crystal	system	method	remark	⁶⁷Zn quadrupolar coupling constant C_Q [MHz]
amorphous indium-zinc oxide (1:3 In:Zn)	Zn atom (bonded to 4 O; 2.51 Å from the defect) at interstitial H (charge +1; as a hydroxyl; nearest metals Zn at 2.4 Å, Zn at 2.5 Å, Zn at 2.5 Å, Zn at 2.5 Å and In at 2.6 Å)	HSE06 on r²SCAN geometries	such values missed their lab check; a learned potential made the glass; the sign means little, as η is near 1	22.0